{"compound": "hydroxylated monoclinic ZrO2(-111), with 4.5 bridging OH per nm²", "system": "surface Zr atom (bonded to 6 O, and to O of the adsorbate; 1.5 Å below the adsorbate-free surface's top heavy atom; one of 2 alike) beside reacted 2,2,6,6-tetramethyl-3,5-heptanedione (enol) (split into C11H19O2 (on Zr) and H (on O)), coverage 0.56 per nm²", "method": "r²SCAN ΔSCF on r²SCAN+rVV10 geometries", "remark": "its lab check passed, but had no case like this; its calibration, in a metal, may not carry over; other products may be lower; less sure for a transition metal in a compound", "Zr 3d5/2 BE (vs. E_vac of the adsorbate-free surface, one-point calibration to experiment) [eV]": 186.12}